First-principles data

## Al2GaSb3 [Cc]
r2SCAN+rVV10 and r2SCAN results
remark: signs depend on the cell's orientation
piezoelectric stress coefficient (e31): 0.07 C/m²
piezoelectric stress coefficient (e32): 0.07 C/m²
piezoelectric stress coefficient (e33): -0.14 C/m²
piezoelectric stress coefficient (e35): 0.00 C/m²

## Ti2ZrPb3O9 [Cm]
DFT (r2SCAN) results
remark: signs depend on the cell's orientation
piezoelectric stress coefficient (e31): -3.67 C/m²
piezoelectric stress coefficient (e32): -1.44 C/m²
piezoelectric stress coefficient (e33): 3.26 C/m²
piezoelectric stress coefficient (e35): -6.25 C/m²

## Al2Cu2Se3S [C2]
DFT (r2SCAN) results
remark: signs depend on the cell's orientation
piezoelectric stress coefficient (e34): 0.08 C/m²
piezoelectric stress coefficient (e36): 0.04 C/m²

## BaAu2SnSeS3 [P1]
r2SCAN+rVV10 and r2SCAN results
remark: signs depend on the cell's orientation
piezoelectric stress coefficient (e31): 0.00 C/m²
piezoelectric stress coefficient (e32): 0.00 C/m²
piezoelectric stress coefficient (e33): -0.01 C/m²
piezoelectric stress coefficient (e34): 0.02 C/m²
piezoelectric stress coefficient (e35): -0.01 C/m²
piezoelectric stress coefficient (e36): 0.03 C/m²

## MoWGaO6 [Pc]
r2SCAN+U and HSE06 results
remark: signs depend on the cell's orientation
piezoelectric stress coefficient (e11): -0.43 C/m²
piezoelectric stress coefficient (e12): -0.40 C/m²
piezoelectric stress coefficient (e13): 0.13 C/m²
piezoelectric stress coefficient (e15): 0.10 C/m²
piezoelectric stress coefficient (e24): 0.14 C/m²
piezoelectric stress coefficient (e26): -0.27 C/m²

## Al2Rb2Si3O10 [Fdd2]
DFT (r2SCAN) results
remark: signs depend on the cell's orientation
piezoelectric stress coefficient (e15): 0.23 C/m²
piezoelectric stress coefficient (e24): -0.14 C/m²
piezoelectric stress coefficient (e31): 0.07 C/m²
piezoelectric stress coefficient (e32): 0.15 C/m²
piezoelectric stress coefficient (e33): 0.61 C/m²

## BaCa2In6O12 [P-6]
DFT (r2SCAN) results
remark: signs depend on the cell's orientation
piezoelectric stress coefficient (e11): -0.06 C/m²
piezoelectric stress coefficient (e22): 0.25 C/m²

## Ga2TeSe2 [Cc]
r2SCAN+rVV10 and r2SCAN results
remark: signs depend on the cell's orientation
piezoelectric stress coefficient (e31): 0.01 C/m²
piezoelectric stress coefficient (e32): -0.14 C/m²
piezoelectric stress coefficient (e33): 0.28 C/m²
piezoelectric stress coefficient (e35): -0.02 C/m²

## Cd2Ge2As3P [C2]
r2SCAN+rVV10 and r2SCAN results
remark: signs depend on the cell's orientation
piezoelectric stress coefficient (e14): 0.13 C/m²
piezoelectric stress coefficient (e16): 0.00 C/m²
piezoelectric stress coefficient (e21): 0.07 C/m²
piezoelectric stress coefficient (e22): -0.02 C/m²
piezoelectric stress coefficient (e23): -0.15 C/m²
piezoelectric stress coefficient (e25): -0.04 C/m²

## Al4SnO7 [Pmn21]
DFT (r2SCAN) results
remark: signs depend on the cell's orientation
piezoelectric stress coefficient (e15): -0.13 C/m²
piezoelectric stress coefficient (e24): -0.16 C/m²
piezoelectric stress coefficient (e31): -0.19 C/m²
piezoelectric stress coefficient (e32): -0.22 C/m²
piezoelectric stress coefficient (e33): -1.02 C/m²

## WFeZn2O6 [P1]
r2SCAN+U and HSE06 results
remark: signs depend on the cell's orientation
piezoelectric stress coefficient (e31): -0.54 C/m²
piezoelectric stress coefficient (e32): -0.52 C/m²
piezoelectric stress coefficient (e33): 1.20 C/m²
piezoelectric stress coefficient (e34): -0.22 C/m²
piezoelectric stress coefficient (e35): -0.01 C/m²
piezoelectric stress coefficient (e36): -0.12 C/m²

## In4CdP4Se [R3m]
r2SCAN+rVV10 and r2SCAN results
remark: signs depend on the cell's orientation
piezoelectric stress coefficient (e15): -0.05 C/m²
piezoelectric stress coefficient (e22): -0.07 C/m²
piezoelectric stress coefficient (e31): -0.06 C/m²
piezoelectric stress coefficient (e33): 0.11 C/m²

## Mn2ZnGeO6 [R3]
r2SCAN+U and HSE06 results
remark: signs depend on the cell's orientation
piezoelectric stress coefficient (e11): 0.20 C/m²
piezoelectric stress coefficient (e14): -0.16 C/m²
piezoelectric stress coefficient (e15): -0.29 C/m²
piezoelectric stress coefficient (e22): -0.20 C/m²
piezoelectric stress coefficient (e31): -0.91 C/m²
piezoelectric stress coefficient (e33): -1.10 C/m²

## InAl2P3 [Cc]
DFT (r2SCAN) results
remark: signs depend on the cell's orientation
piezoelectric stress coefficient (e31): -0.01 C/m²
piezoelectric stress coefficient (e32): 0.00 C/m²
piezoelectric stress coefficient (e33): 0.02 C/m²
piezoelectric stress coefficient (e35): 0.00 C/m²

## Bi6TiO8(PO4)2 [C2]
DFT (r2SCAN) results
remark: signs depend on the cell's orientation
piezoelectric stress coefficient (e14): 0.20 C/m²
piezoelectric stress coefficient (e16): -0.01 C/m²
piezoelectric stress coefficient (e21): -1.14 C/m²
piezoelectric stress coefficient (e22): -2.97 C/m²
piezoelectric stress coefficient (e23): -1.33 C/m²
piezoelectric stress coefficient (e25): -0.46 C/m²

## Zn2Na2Si2O7 [Ama2]
DFT (r2SCAN) results
remark: signs depend on the cell's orientation
piezoelectric stress coefficient (e15): -0.01 C/m²
piezoelectric stress coefficient (e24): 0.49 C/m²
piezoelectric stress coefficient (e31): 0.11 C/m²
piezoelectric stress coefficient (e32): 0.14 C/m²
piezoelectric stress coefficient (e33): -0.55 C/m²